crystal	symmetry	functional	remark	net moment [μB/atom]
SrCaZn2O2Te2	P3m1, no. 156	DFT (r2SCAN)	-	0.0
RaAl12O19	P63mc, no. 186	DFT (r2SCAN)	-	0.0
CaHf5TiTaCo7Sb8	R3m, no. 160	DFT (r2SCAN)	-	0.0
Zn2GeSiAs4	I-4	DFT (r2SCAN)	-	0.0
Lu7SbSe7	F-43m, no. 216	DFT (r2SCAN)	-	0.0
Na7Sr8Mg9	P-3m1	DFT (r2SCAN)	-	0.0
ordered Hg0.5Zn0.5Sb	P21/c, no. 14	DFT (r2SCAN)	-	0.0
Cd3SiAs6	Pnn2, no. 34	r²SCAN+rVV10	-	0.0
Sm8Bi3O9	I-4m2	r²SCAN+rVV10	4f moments left out	0.0
Cs3InAs2	P21/c, no. 14	r²SCAN+rVV10	-	0.0
Hg6Cd2ZrTi7O24	R3, no. 146	r²SCANh	-	0.0
LiCa2Si	Fm-3m, no. 225	DFT (r2SCAN)	-	0.0
Sc3ZrTiN5	R3m, no. 160	DFT (r2SCAN)	-	0.0
SrWON2	Pna21, no. 33	rev-vdW-DF2	-	0.0
CsMg2BiSe	Cmcm, no. 63	r²SCAN+rVV10	-	0.0
B4O3N2	P21/m	r²SCAN+rVV10	-	0.0
Sr2Y3N4	R-3m, no. 166	DFT (PBEsol)	-	0.0
Ti3O5	C2/m	DFT (r2SCAN)	-	0.0
Fe7Ga	Im-3m, no. 229	DFT (r2SCAN)	-	2.2
beta-RuP4	-	DFT (r2SCAN)	-	0.0
Ti2Re3Al2	I4/mmm	DFT (r2SCAN)	-	0.0
ε-Bi2O3	Pccn, no. 56	r²SCAN+rVV10	-	0.0
TiV2C3	Immm, no. 71	DFT (r2SCAN)	-	0.0
Y3ZrN4	Cmmm, no. 65	DFT (r2SCAN)	-	0.0
MgB2C2	Pbcn, no. 60	DFT (r2SCAN)	-	0.0
PdBi2	I4/mcm, no. 140	r²SCAN+rVV10	-	0.0
ordered BeTe0.25S0.75	I-42m, no. 121	r²SCAN+rVV10	-	0.0
Zn3AlPS3	Amm2	DFT (r2SCAN)	-	0.0
Ag2Hg3Ga2S2Cl6	P-1, no. 2	HSEsol	-	0.0
Ca5Ta4O15	P-3c1	r²SCANh	-	0.0
Bi2ZnO2F4	P21/c, no. 14	hybrid DFT (HSE06)	-	0.0
NaBaMgGaSe4	I-4, no. 82	DFT (r2SCAN)	-	0.0